According to r2SCAN+rVV10, MoO2Cl2 adsorbed on a full inhibitor layer of benzoic acid (bound by PhCOOH + NH2* → C7H5O2* + NH3; 4.3 per nm²) on amorphous Si$_3$N$_4$, surface groups: 4.3 NH$_2$/nm² + 4.3 NH/nm² (1.16 nm² supercell) (remark: one patch of a glass that a learned potential made; the slab has a lower form) has a shortest distance from the molecule's Mo to an inhibitor's H of 3.23 Å, a height of the precursor's Mo above the undisturbed layer's top heavy atom of 1.5 Å and a net Bader charge of the adsorbed molecule of -0.02 e. According to r2SCAN+rVV10, MoO2Cl2 adsorbed on a full inhibitor layer of 1-hexyne (bound by BuCCH → C6H9* + ½ H2; 5.6 per nm²) on bare TiN(100) (1.78 nm² cell) has a shortest distance from the molecule's Mo to an inhibitor's H of 3.17 Å, a height of the precursor's Mo above the undisturbed layer's top heavy atom of 2.2 Å and a net Bader charge of the adsorbed molecule of -0.27 e.